At the PBEsol level, AlBN2 in P3m1, #156 shows a hole effective mass (harmonic mean over directions) of 0.834 m₀.